hexagonal MnHf$_{3}$Sc$_{3}$TeSe [P$\bar{6}$, #174], ferromagnetic order
functional: BEEF-vdW
average DOS within approximately ±0.4 eV of the Fermi level: 0.950 states/eV per atom
spin polarisation in the vicinity of the Fermi level: -0.14 %
highest spin magnetic moment among all atomic sites: 0.888 μ_B

tetragonal Al$_{9}$NiRu$_{2}$Ta$_{4}$ [P4mm, #99]
functional: r²SCAN
average DOS within approximately ±0.4 eV of the Fermi level: 0.628 states/eV per atom
Voigt–Reuss–Hill shear modulus: 71.00 GPa
VRH Young's modulus: 186.6 GPa
c$_{11}$: 240.6 GPa
c$_{12}$: 129.6 GPa
c$_{13}$: 138.2 GPa